Computed values

compound  space group  system  method  result  measured
Li3YSb2  P-3m1  -  r2SCAN  density 4.58 g/cm³; E_coh 3.30 eV atom⁻¹  -
V3GaB5  P-3m1, no. 164  -  r2SCAN  density 5.61 g/cm³; E_compound − E_competing phases 42 meV per atom; E_coh 6.00 eV atom⁻¹; total DOS at the Fermi energy 0.41 per eV per atom  -
Tc2Al2GeSi  Pc, no. 7  -  r2SCAN  density 7.07 g/cm³; E_coh 5.24 eV atom⁻¹  -
KBaNiF7  P21/m  no spin  r2SCAN+U  density 4.03 g/cm³  -
TlAsO2  Cc, no. 9  -  r2SCAN+rVV10  density 6.95 g/cm³; E_coh 3.90 eV atom⁻¹  -
ScNiAl2  Cmcm, no. 63  -  r2SCAN  density 4.15 g/cm³; E_compound − E_competing phases -51 meV per atom; E_coh 4.65 eV atom⁻¹; total DOS at the Fermi energy 0.40 per eV per atom  -
SmSI  R-3m  -  rev-vdW-DF2  density 5.26 g/cm³; E_compound − E_competing phases 6 meV per atom  density 5.27 g/cm³ (rhombohedral, X-ray density)
BiScO3 (bismuth scandium oxide)  R-3, no. 148  -  r2SCAN  density 6.20 g/cm³; E_coh 5.47 eV atom⁻¹  -
beta-silver mercuric iodide  -  -  r2SCAN+rVV10  density 6.03 g/cm³; E_compound − E_competing phases 5 meV per atom; E_coh 2.13 eV atom⁻¹  density 6.02 g/cm³
Rb4ThO4  P-421c, no. 114  -  r2SCAN  density 4.94 g/cm³; E_compound − E_competing phases 83 meV per atom; E_coh 4.36 eV atom⁻¹  -
L12 YPd3  Pm-3m, no. 221  -  r2SCAN  density 9.87 g/cm³; E_compound − E_competing phases -109 meV per atom; E_coh 4.99 eV atom⁻¹; total DOS at the Fermi energy 0.31 per eV per atom  -
CuCr2O7  C2/c  -  r2SCAN+U  density 3.03 g/cm³; E_compound − E_competing phases 10 meV per atom  -